InGa4P5 in R3m, (11-20) surface, 7.8 Å film by DFT (PBEsol) => average nearest-neighbor distance ⟨d_NN⟩ 2.351 Å, geometric slab thickness excluding atomic radii 6.840 Å, closest atom–atom distance 2.319 Å
rhombohedral Zr3VS8 in R-3m, freestanding sheet, 2-layer slab by r2SCAN+D3(BJ) => average nearest-neighbor distance ⟨d_NN⟩ 2.472 Å, out-of-plane distance between the outermost atoms 8.914 Å, mean layer spacing 5.951 Å
orthorhombic SrGa2Al(001) slab in Pnma, thickness t = 17.2 Å by r2SCAN meta-GGA => average nearest-neighbor distance ⟨d_NN⟩ 2.740 Å, geometric slab thickness excluding atomic radii 15.28 Å, closest atom–atom distance 2.536 Å
hexagonal CaPtGa(11-20) slab in P-6m2, thickness t = 10.7 Å by r2SCAN meta-GGA => average nearest-neighbor distance ⟨d_NN⟩ 2.650 Å, geometric slab thickness excluding atomic radii 8.695 Å, closest atom–atom distance 2.395 Å
monoclinic tellurium disulfide (TeS2) in C2, freestanding sheet, 2-layer slab by HSE06+D3 => average nearest-neighbor distance ⟨d_NN⟩ 2.175 Å, out-of-plane distance between the outermost atoms 5.865 Å, mean layer spacing 4.326 Å
HfV6Ge6 in P6/mmm, (10-11) surface, 3.9 Å film by r2SCAN meta-GGA => average nearest-neighbor distance ⟨d_NN⟩ 2.431 Å, geometric slab thickness excluding atomic radii 4.604 Å, closest atom–atom distance 2.303 Å
orthorhombic Mg8Au3Sn2(110) slab in Cmmm, thickness t = 7.6 Å by r2SCAN meta-GGA => average nearest-neighbor distance ⟨d_NN⟩ 2.730 Å, geometric slab thickness excluding atomic radii 5.369 Å, closest atom–atom distance 2.651 Å
MgMnGe in P4/nmm, (100) surface, 9.6 Å film by DFT (PBEsol) => average nearest-neighbor distance ⟨d_NN⟩ 2.532 Å, geometric slab thickness excluding atomic radii 7.922 Å, closest atom–atom distance 2.396 Å
BaSrAl2 in Cmcm, (110) surface, 8.8 Å film by r2SCAN meta-GGA => average nearest-neighbor distance ⟨d_NN⟩ 3.008 Å, geometric slab thickness excluding atomic radii 8.122 Å, closest atom–atom distance 2.538 Å
Cu2Sb-type manganese aluminum germanide(100) slab, thickness t = 3.8 Å by DFT (PBEsol) => average nearest-neighbor distance ⟨d_NN⟩ 2.498 Å, geometric slab thickness excluding atomic radii 2.622 Å, closest atom–atom distance 2.492 Å
hexagonal Pd3In(0001) slab in P63/mmc, thickness t = 20.4 Å by r2SCAN meta-GGA => average nearest-neighbor distance ⟨d_NN⟩ 2.799 Å, geometric slab thickness excluding atomic radii 18.28 Å, closest atom–atom distance 2.783 Å
monoclinic SrScCuTe3(010) slab in P21/m, thickness t = 6.3 Å by HSE06 hybrid DFT => average nearest-neighbor distance ⟨d_NN⟩ 2.734 Å, geometric slab thickness excluding atomic radii 5.521 Å, closest atom–atom distance 2.537 Å